Simulation summary

At the CHGNet 0.3.0 (machine-learned potential) level, MnFeGe (P63/mmc) (-1% biaxial strain in the (0001) plane) shows a strain-induced change in total energy of 2.223 meV/atom and an average in-plane stress (tensile positive) of -2.946 GPa.